First-principles data

| crystal | space group | case | functional | atomic volume [A^3/atom] |
|---|---|---|---|---|
| hexagonal CsScS2 (cesium scandium sulfide) | P6_3/mmc | at a pressure of 1.5 GPa | PET-OMAD-S (machine-learned potential) | 24.0 |